Simulation summary

We ran rev-vdW-DF2 on Cr2Ga2SeS5 in No. 8 and found that its effective mass of electrons is 0.89 m_0.
When a sheet of In2Ga4Te5Se in Cm (2 layers) is calculated with r2SCAN+D3(BJ), the effective mass of electrons is 0.28 m_0.
We ran r2SCAN on CsTiTe2 in No. 15 (remark: doubtful) and found that its effective mass of electrons is 1.77 m_0.
When a sheet of MgMn2O8 in P-3m1 (2 layers) is calculated with rVV10 (remark: doubtful), the effective mass of electrons is 3.77 m_0.
When Mg4SnSe5 in Imm2 is calculated with r2SCAN, the effective mass of electrons is 0.73 m_0.
When BaSiSe3 in No. 12 is calculated with LDA, the effective mass of electrons is 0.73 m_0.
When Ca2Ti2SO5 in Fmm2 is calculated with BEEF-vdW (remark: doubtful), the effective mass of electrons is 2.18 m_0.
When a 2D sheet of AsSeCl in No. 12 (2 layers) is calculated with r2SCAN+D3(BJ), the effective mass of electrons is 0.54 m_0.
When Al3In5O12 in No. 44 is calculated with r2SCAN+D3(BJ), the effective mass of electrons is 0.25 m_0.
When a 2D sheet of Mo2S2SeTe in No. 12 (2 layers) is calculated with r2SCAN+rVV10, the effective mass of electrons is 0.60 m_0.
When YHBrI in P-3m1 is calculated with rVV10 (remark: doubtful: differences from other cells or methods may come from unequal k-meshes, smearings or other settings), the effective mass of electrons is 0.89 m_0.
We ran PBEsol on Cd5SeS2Te2 in No. 8 (remark: doubtful: the gap is so narrow that the bands may be inverted) and found that its effective mass of electrons is 0.05 m_0.